Simulation summary

Formula	System	Method	Remark	Result
180° domain wall on the (11-20) plane in wurtzite InN	the armchair inversion boundary, at +4% biaxial strain across the polar axis	LDA on r²SCAN+rVV10 geometries	not checked against measurements; one structure has almost no gap	γ_DW 199.2 mJ/m²; Peierls energy barrier for one-step translation of the whole domain wall 128.7 mJ/m²
180° DW on (010) in o-Zr0.929Ce0.071O2 (Pca21)	with the tetragonal pattern reversed and the polar layers in register, which is locally Pbca, one random arrangement of 168 sites	HSE06 on r²SCAN+rVV10 geometries	not checked against measurements	γ_DW 1 mJ/m²; mean barrier for the wall to move one step, held flat (with oxygen crossing the cation plane) 247 mJ/m²
180° domain wall on the (10-10) plane in wurtzite MgTe	the zigzag inversion boundary IDB*	r²SCAN+rVV10	not checked against measurements	γ_DW 72.4 mJ/m²; Peierls energy barrier for one-step translation of the whole domain wall 162.7 mJ/m²; polarisation difference between the two domains separated by the wall 87.7 μC/cm2
180° DW on (010) in o-HfO2 (Pca21)	with the tetragonal pattern kept and the polar layers in register, at -3% biaxial strain across the polar axis	r²SCAN	not checked against measurements	γ_DW 519 mJ/m²; energy barrier for collective wall migration by one step (O remains in its cation tetrahedron) 45.9 mJ/m²; change in polarization across the wall, with oxygen staying in its cation tetrahedron 124.2 μC/cm2
the 180° domain wall on (100) in polar orthorhombic (Pca21) Hf0.5Zr0.5O2	with the tetragonal pattern kept and the polar layers in register, cations ordered in planes that alternate along c, at +2% biaxial strain across the polar axis	GGA-PBEsol	not checked against measurements	γ_DW 176.2 mJ/m²; energy barrier for collective wall migration by one step (O remains in its cation tetrahedron) 111.6 mJ/m²; change in polarization across the wall, with oxygen staying in its cation tetrahedron 93.8 μC/cm2
180° domain wall on the (10-10) plane in wurtzite CdS	the zigzag inversion boundary IDB*	LDA on r²SCAN+rVV10 geometries	not checked against measurements	γ_DW 123.5 mJ/m²; Peierls energy barrier for one-step translation of the whole domain wall 203.2 mJ/m²
180° DW on (010) in o-Hf0.500Zr0.500O2 (Pca21)	with the tetragonal pattern kept and the polar layers in register, one random arrangement of 216 sites	HSE06 on r²SCAN+rVV10 geometries	not checked against measurements	γ_DW 311 mJ/m²; mean barrier for the wall to move one step, held flat (with oxygen staying in its cation tetrahedron) 42 mJ/m²
the 180° domain wall on (21-30) in wurtzite GaN	an IDB* with a kink every 2½ cells, whose step moves those kinks	HSE06 on r²SCAN+rVV10 geometries	not checked against measurements	γ_DW 353.8 mJ/m²; Peierls energy barrier for one-step translation of the whole domain wall 208.4 mJ/m²
180° domain wall on the (100) plane in tetragonal Pb0.667Sr0.333TiO3	one random arrangement of 180 sites	LDA on r²SCAN+rVV10 geometries	not checked against measurements	γ_DW 79 mJ/m²
the 180° domain wall on (11-20) in wurtzite Al0.583Y0.417N	the armchair inversion boundary, one random arrangement of 240 sites	HSE06 on r²SCAN+rVV10 geometries	not checked against measurements	γ_DW 149 mJ/m²; mean areal energy barrier for flat-wall motion over one step 166 mJ/m²
180° domain wall on the (11-20) plane in wurtzite ZnS	the armchair inversion boundary	LDA on r²SCAN+rVV10 geometries	not checked against measurements	γ_DW 209.7 mJ/m²; Peierls energy barrier for one-step translation of the whole domain wall 150.2 mJ/m²
the 180° domain wall on (010) in polar orthorhombic (Pca21) Hf0.929Ti0.071O2	with the tetragonal pattern reversed and the polar layers in register, which is locally Pbca, one random arrangement of 168 sites	PBEsol on r²SCAN+rVV10 geometries	not checked against measurements	γ_DW -25 mJ/m²; mean barrier for the wall to move one step, held flat (with oxygen crossing the cation plane) 236 mJ/m²